First-principles data

Compound  System  Theory  Remark  Result
bare Mo(110)  F atom (in F4W; bonded to W) of the adsorbed product of the step WF5* → WF4* + F* (earlier: WF6 dissociates at its bond to F), coverage 0.89 per nm²  r²SCAN ΔSCF on r²SCAN+rVV10 geometries  its lab check passed, but had no case like this; the product may have lower forms  core-level F 1s binding energy (from the Fermi level, calibrated to one measured line) 684.69 eV
amorphous SiO2 with 4.1 OH per nm²  F atom (in a molecule with no bond to the surface; bonded to C; one of 3 alike) of intact adsorbed CF3COOH, coverage 0.69 per nm²  PBEsol ΔSCF on r²SCAN+rVV10 geometries  its lab check passed, but had no case like this; one small patch, and a learned potential made the glass; the surface is metastable, as it has a lower form  core-level F 1s binding energy (from the vacuum level of the adsorbate-free surface, calibrated to one measured line) 693.70 eV
bare CoSi2(111), ending in a Si-Co-Si trilayer  F atom (in F3Si; bonded to Si; one of 3 alike) of reacted SiF4 (split into F3Si (on Co) and F (on Si)), coverage 0.91 per nm²  RPBE ΔSCF on r²SCAN+rVV10 geometries  its lab check passed, but had no case like this; other products may be lower  core-level F 1s binding energy (from the Fermi level, calibrated to one measured line) 685.03 eV
H/Si(111) (1 ML, one H on each top Si)  F atom (in HF, which has no bond to the surface; bonded to H; donating an H bond to F) of reacted XeF2 (split into Xe (with no bond to the surface), F (on Si) and HF (with H from the slab, with no bond to the surface)), coverage = 0.87/nm2  r²SCAN ΔSCF on r²SCAN+rVV10 geometries  its lab check passed, but had no case like this; other products may be lower  core-level F 1s binding energy (from the vacuum level of the adsorbate-free surface, calibrated to one measured line) 691.21 eV
hydroxylated α-Al2O3(0001), with 15.3 bridging OH per nm²  F atom (in F4HMoO; bonded to Mo; accepting an H bond from O; one of 3 alike) of the adsorbed product of the step O-MoF5* + H2O → O-MoF4(OH)* + HF (earlier: MoF6 binds at O-H and loses F as HF), coverage 0.73 per nm²  HSE06 ΔSCF on r²SCAN+rVV10 geometries  its lab check passed, but had no case like this; the product may have lower forms; less sure, as electrons probably drifted into a level that the hole pulls down  core-level F 1s binding energy (from the vacuum level of the adsorbate-free surface, calibrated to one measured line) 689.54 eV
bare RuAl (110) substrate  F atom (in C4F3; bonded to C; F-C 1.34 Å) of reacted hexafluorobutadiene (split into 3 × F (on Al and Ru) and C4F3 (on Al and Ru)), coverage = 1.00/nm2  RPBE ΔSCF on r²SCAN+rVV10 geometries  its lab check passed, but had no case like this; other products may be lower  core-level F 1s binding energy (from the Fermi level, calibrated to one measured line) 686.21 eV
a-Si3N4 surface at coverages of 4.3 nm⁻² for NH2 and 4.3 nm⁻² for NH  F atom (in C4F5; bonded to C; F-C 1.37 Å; one of 3 alike) of reacted hexafluorobutadiene (split into C4F5 (on N) and F (on Si)), coverage = 0.86/nm2  PBEsol ΔSCF on r²SCAN+rVV10 geometries  its lab check passed, but had no case like this; one small patch, and a learned potential made the glass; the surface is metastable, as it has a lower form; other products may be lower; less sure, as electrons probably drifted into a level that the hole pulls down  core-level F 1s binding energy (from the vacuum level of the adsorbate-free surface, calibrated to one measured line) 690.95 eV
gaseous trifluoroacetic acid (CF3COOH)  F atom (bonded to C; one of 3 alike), isolated, in vacuum  r²SCAN ΔSCF on r²SCAN+rVV10 geometries  -  core-level F 1s binding energy (from the vacuum level, calibrated to one measured line) 694.57 eV; core-level F 1s binding-energy shift (relative to F bonded to H in gaseous HF) 0.26 eV; initial-state part of the F 1s shift (relative to F bonded to H in gaseous HF) 1.64 eV; final-state (screening) part of the F 1s shift (relative to F bonded to H in gaseous HF) -1.38 eV
TiN(111), with a full layer of O in the places of the next N, and H on one O in three  F atom (bonded to Mo, and to Ti of the surface; accepting an H bond from O; one of 3 alike) of intact adsorbed MoF6, coverage 1.08 per nm²  r²SCAN ΔSCF on r²SCAN+rVV10 geometries  its lab check passed, but had no case like this; an idealized termination; may be in another magnetic state; a bond of the surface opens  core-level F 1s binding energy (from the Fermi level, calibrated to one measured line) 684.46 eV
monoclinic HfO2(-111) hydroxylated to 2.3 bridged and 2.3 terminal OH groups/nm²  F atom (bonded to Mo; F-Mo 1.86 Å) of intact adsorbed MoF6, coverage = 0.76/nm2  HSE06 ΔSCF on r²SCAN+rVV10 geometries  its lab check passed, but had no case like this; partly dissociated, with a bond stretched by over 18%  core-level F 1s binding energy (from the vacuum level of the adsorbate-free surface, calibrated to one measured line) 689.76 eV
Si4O5N2 layer on the (001) surface of silicon  added F atom (bonded to 1 Si at 1.60 Å; 4.1 Å into the amorphous Si4O5N2 from the interface) at a Si dangling bond (backed by two N and one O) with added F (charge 0; 4.1 Å into the amorphous Si4O5N2 from the interface) in a stack  HSE06 ΔSCF  atoms' shifts narrowly missed their lab check; one small model of the interface  core-level F 1s binding energy (from the valence band maximum of Si, calibrated to one measured line) 685.86 eV
Ru(0001) slab with H adatoms in threefold fcc sites at full monolayer coverage  F atom (bonded to 3 Ru of the surface) of reacted XeF2 (split into Xe (with no bond to the surface), F (on Ru) and HF (with H from the slab, with no bond to the surface)), coverage = 0.99/nm2  RPBE ΔSCF on r²SCAN+rVV10 geometries  its lab check passed, but had no case like this; other products may be lower  core-level F 1s binding energy (from the Fermi level, calibrated to one measured line) 682.96 eV
gaseous sulfur hexafluoride (SF6)  F atom (bonded to S; one of 6 alike), isolated, in vacuum  PBEsol ΔSCF on r²SCAN+rVV10 geometries  -  core-level F 1s binding energy (from the vacuum level, calibrated to one measured line) 694.80 eV; core-level F 1s binding-energy shift (relative to F bonded to H in gaseous HF) 0.49 eV
pristine iridium (111) substrate  F atom (bonded to S; F-S 1.57 Å; one of 2 alike) of intact adsorbed SF4, coverage = 0.98/nm2  RPBE ΔSCF on r²SCAN+rVV10 geometries  its lab check passed, but had no case like this; at best metastable, as a reacted form is lower  core-level F 1s binding energy (from the Fermi level, calibrated to one measured line) 686.25 eV
bare monoclinic ZrO2(-111)  F atom (bonded to 2 Zr of the surface) of reacted ClF3 (split into ClF (on O and Zr) and 2 × F (on Zr)), coverage 0.75 per nm²  PBEsol ΔSCF on r²SCAN+rVV10 geometries  its lab check passed, but had no case like this; other products may be lower  core-level F 1s binding energy (from the vacuum level of the adsorbate-free surface, calibrated to one measured line) 689.63 eV
clean amorphous InGaZnO4 surface  F atom (bonded to Xe, and to Ga of the surface) of intact adsorbed XeF2, coverage = 0.86/nm2  r²SCAN ΔSCF on r²SCAN+rVV10 geometries  its lab check passed, but had no case like this; one small patch, and a learned potential made the glass; at best metastable, as a reacted form is lower; less sure, as electrons probably drifted into a level that the hole pulls down  core-level F 1s binding energy (from the vacuum level of the adsorbate-free surface, calibrated to one measured line) 691.18 eV
clean C54-TiSi2(001) slab  F atom (bonded to C, and to Ti of the surface) of intact adsorbed CHF3, coverage = 0.64/nm2  r²SCAN ΔSCF on r²SCAN+rVV10 geometries  its lab check passed, but had no case like this; the thin slab distorts; the surface is metastable, as it has a lower form  core-level F 1s binding energy (from the Fermi level, calibrated to one measured line) 688.87 eV
gaseous bromine trifluoride (BrF3)  F atom (bonded to Br; F-Br 1.83 Å; one of 2 alike), isolated molecule  HSE06 ΔSCF on r²SCAN+rVV10 geometries  -  core-level F 1s binding energy (from the vacuum level, calibrated to one measured line) 691.82 eV; core-level F 1s binding-energy shift (relative to F bonded to H in gaseous HF) -2.49 eV
fluorinated anatase TiO2(101), with 5.2 terminal F and 5.2 bridging F per nm²  surface F atom (bonded to Ti; level with the surface's top heavy atom; one of 6 alike)  HSE06 ΔSCF on r²SCAN+rVV10 geometries  its lab check passed, but had no case like this  core-level F 1s binding energy (from the vacuum level, calibrated to one measured line) 691.27 eV
bare MgO (100) substrate  F atom (bonded to 5 Mg of the surface) of reacted CF2 (split into CO (with O from the slab, on Mg) and 2 × F (on Mg)), coverage = 0.71/nm2  PBEsol ΔSCF on r²SCAN+rVV10 geometries  its lab check passed, but had no case like this; other products may be lower  core-level F 1s binding energy (from the vacuum level of the adsorbate-free surface, calibrated to one measured line) 690.17 eV
amorphous HfO2 between TiN(001) electrodes with 5.2 more O per nm²  added F atom (bonded to 4 Ti at 2.23 to 2.31 Å; in the electrode's outer plane) at F on N's site (in the electrode's outer plane) in a stack  r²SCAN ΔSCF  atoms' shifts narrowly missed their lab check; one small model of the interface; the stack has a lower, rebuilt form; includes a wider rearrangement of the stack; atoms move off their sites; the oxide's binding energies are probably too high  core-level F 1s binding energy (from the Fermi level, calibrated to one measured line) 685.47 eV
gaseous gallium trifluoride (GaF3)  F atom (bonded to Ga; one of 3 alike), isolated, in vacuum  r²SCAN ΔSCF on r²SCAN+rVV10 geometries  its lab check passed, but lacked some of these elements  core-level F 1s binding energy (from the vacuum level, calibrated to one measured line) 692.77 eV; core-level F 1s binding-energy shift (relative to F bonded to H in gaseous HF) -1.54 eV; initial-state part of the F 1s shift (relative to F bonded to H in gaseous HF) 0.22 eV; final-state (screening) part of the F 1s shift (relative to F bonded to H in gaseous HF) -1.76 eV
gaseous fluorine (F2)  F atom (bonded to F; one of 2 alike), isolated, in vacuum  RPBE ΔSCF on r²SCAN+rVV10 geometries  -  core-level F 1s binding energy (from the vacuum level, calibrated to one measured line) 696.67 eV; core-level F 1s binding-energy shift (relative to F bonded to H in gaseous HF) 2.36 eV
amorphous HfO2/amorphous InGaZnO4 heterostructure  added F atom (bonded to 2 Hf at 2.04 to 2.11 Å with an angle of 131°; 2.4 Å into the amorphous HfO2 from the interface) at an O vacancy with added 2 F (charge 0; 0.8 Å into the amorphous HfO2 from the interface) in a stack  HSE06 ΔSCF  atoms' shifts narrowly missed their lab check; one small model of the interface; includes a wider rearrangement of the stack; atoms move off their sites  core-level F 1s binding energy (from the valence band maximum of amorphous InGaZnO4, calibrated to one measured line) 681.90 eV